With RPBE//r2SCAN+rVV10, we obtain for the etch step Cl(g) → Cl (on the site's own Si), with none of the surface's bonds parted (the first reaction of Cl• near the Si-Si back bond of (*Si)3SiCl) on Si(111) with one H on each top Si atom (cell area 1.15 nm²) (remark: r2SCAN+rVV10 missed its lab check on barriers; a barrierless path may exist; a structure isn't fully relaxed; another bond may react more easily; its electronic state is in doubt; semilocal DFT tends to lower or remove radicals' barriers; the etchant has already bound at the start; the saddle may be that of another motion) an activation barrier (from the start of the path) of 0.27 eV.
With RPBE//r2SCAN+rVV10, we obtain for the etch step (*O)3Si(CH3) + H2O(g) → (*O)3Si(OH) + CH4(g) (H2O replacing CH3) on amorphous SiO2 surface bearing 4.1 Si-CH3 groups per square nanometer (scission of the 1.84 Å bond at the Si with starting bonds Si-O 1.61, 1.64, 1.66 Å and Si-C 1.84 Å, in-plane cell area 1.45 nm²) (remark: r2SCAN+rVV10 missed its lab check on barriers; may include the release of crowding strain; one patch of a glass that a learned potential made; one site of one small amorphous model) an activation barrier (from the adsorbed state) of 2.25 eV, a transition-state energy (relative to the separated reactants) of 2.14 eV and a reverse barrier (from the adsorbed products) of 3.27 eV.